DFT results

r2SCAN+rVV10 predicts that PH3(ads) on bare α-phase Al2O3(0001) (coverage 0.73 × 10¹⁴ cm⁻², molecular state) (remark: not checked against measurements) has an adsorption energy (negative if bound) of -0.96 eV.
r2SCAN+rVV10 gives PCl3 adsorbed on amorphous SiO2 with 4.1 OH per nm² (coverage 0.69 per nm², intact) (remark: this method missed its lab check; one small patch, and a learned potential made the glass; the surface is metastable, as it has a lower form) an adsorption energy (negative if bound) of -0.63 eV.
RPBE-D3//r2SCAN+rVV10 predicts that amorphous HfO2 bearing 6.7 OH per nm², with adsorbed XeF2 (coverage 0.84 × 10¹⁴ cm⁻², molecular state) (remark: not checked against measurements; one small patch, and a learned potential made the glass; at best metastable, as a reacted form is lower in r2SCAN+rVV10) has an adsorption energy (negative if bound) of -0.42 eV.
rev-vdW-DF2 predicts that Hf(NEt2)4 adsorbed on Mo(110), with half a layer of O in threefold hollows (2×1) (coverage 0.55 per nm², intact) (remark: not checked against measurements; at best metastable, as a reacted form is lower in r2SCAN+rVV10) has an adsorption energy (negative if bound) of -1.68 eV.
r2SCAN+rVV10 gives AlMe2Cl adsorbed on Si(111), with one Cl on each top Si atom (coverage 0.87 per nm², intact) (remark: not checked against measurements; counts from the monomer, though the vapour can be largely dimers) an adsorption energy (negative if bound) of -0.38 eV.
rev-vdW-DF2 gives O2 adsorbed on the clean Cu(100) surface (coverage 0.99 × 10¹⁴ cm⁻², molecular state) (remark: the same calculation in r2SCAN+rVV10 missed its lab check) an adsorption energy (negative if bound) of -1.88 eV.